Simulation summary

Compound & Space group & System & Theory & Remark & Result & experiment \\
\hline
FeF2 & P42/mnm & +2% uniaxial strain along [110], other dimensions held & DFT (LDA) & not the ground state & DOS within ~0.2 eV of EF 0.589 states/eV per atom; spin polarization around the Fermi energy -100 %; largest single-site spin moment (m_max) 3.796 μ_B & unstrained FeF2 (P42/mnm): ordered moment = 4 μB (for Fe, 23 K) \\
ZrNbC2 & P4/mmm & - & DFT (r2SCAN) & - & DOS within ~0.2 eV of EF 0.298 states/eV per atom; mean Fermi velocity ⟨vF⟩ 7.087 10⁵ m/s & - \\
Si₅C₃ & Pm & +2% strain along [100], no Poisson relaxation & rev-vdW-DF2 & - & DOS within ~0.2 eV of EF 0.131 states/eV per atom; energy difference ΔE with respect to the unstrained lattice 5.037 meV atom⁻¹; axial stress under uniaxial loading (tensile positive) 6.106 GPa & - \\
cobalt(II) selenide (CoSe) & P6₃/mmc & under uniaxial strain of -3.6% in the [0001] direction & DFT-PBE & - & DOS within ~0.2 eV of EF 0.888 states/eV per atom & - \\